DFT results

[r2SCAN+rVV10] GeK₂Te₄Zn (I-42m, No. 121): conduction-band density-of-states effective mass = 0.31 m_0, conduction band effective density of states Nc at 300 K = 4.3e+18 per cm³, energy separation between the two lowest conduction bands = 2.76 eV, hole effective mass mh* = 0.65 m_0, mdh* = 2.0 m_0, effective valence band density of states (300 K) = 7.1e+19 per cm³
[DFT (r2SCAN)] N₄Na₂NbP (I-4, No. 82): conduction-band density-of-states effective mass = 1.2 m_0, conduction band effective density of states Nc at 300 K = 3.1e+19 per cm³, energy separation between the two lowest conduction bands = 0.74 eV, hole effective mass mh* = 2.1 m_0, mdh* = 5.4 m_0, effective valence band density of states (300 K) = 3.1e+20 per cm³
[r2SCAN+rVV10] CaCsPS₄ (P2₁/m, No. 11): conduction-band density-of-states effective mass = 0.84 m_0, conduction band effective density of states Nc at 300 K = 1.9e+19 per cm³, energy separation between the two lowest conduction bands = 0.19 eV, hole effective mass mh* = 1.7 m_0, mdh* = 4.6 m_0, effective valence band density of states (300 K) = 2.5e+20 per cm³
[DFT (r2SCAN)] F₆PdZn (R-3, No. 148): conduction-band density-of-states effective mass = 9.1 m_0, conduction band effective density of states Nc at 300 K = 6.9e+20 per cm³, energy separation between the two lowest conduction bands = 0.30 eV, hole effective mass mh* = 3.6 m_0, mdh* = 7.6 m_0, effective valence band density of states (300 K) = 5.3e+20 per cm³
[r2SCAN+rVV10] Cl₆OsTl₂ (I4/mmm, No. 139): conduction-band density-of-states effective mass = 9.0 m_0, conduction band effective density of states Nc at 300 K = 6.7e+20 per cm³, spacing of the two lowest conduction bands in the spin channel of the CBM = 0.00 eV, hole effective mass mh* = 3.4 m_0, mdh* = 4.4 m_0, effective valence band density of states (300 K) = 2.3e+20 per cm³
[r2SCAN+U] HO₅V₂ (C2/m, No. 12): conduction-band density-of-states effective mass = 1.7 m_0, conduction band effective density of states Nc at 300 K = 5.8e+19 per cm³, spacing of the two lowest conduction bands in the spin channel of the CBM = 0.19 eV, energy of the opposite-spin conduction band minimum above the CBM = 0.84 eV, hole effective mass mh* = 2.7 m_0, mdh* = 2.1 m_0
[r2SCAN+U] RaCoF6 (C2/m): conduction-band density-of-states effective mass = 28 m_0, conduction band effective density of states Nc at 300 K = 3.6e+21 per cm³, spacing of the two lowest conduction bands in the spin channel of the CBM = 0.41 eV, hole effective mass mh* = 11 m_0, mdh* = 8.0 m_0, effective valence band density of states (300 K) = 5.7e+20 per cm³
[r2SCAN+U] AsCrO₆Ti (P-31c, No. 163): conduction-band density-of-states effective mass = 9.6 m_0, conduction band effective density of states Nc at 300 K = 7.4e+20 per cm³, spacing of the two lowest conduction bands in the spin channel of the CBM = 0.00 eV, hole effective mass mh* = 5.7 m_0, mdh* = 9.4 m_0, effective valence band density of states (300 K) = 7.2e+20 per cm³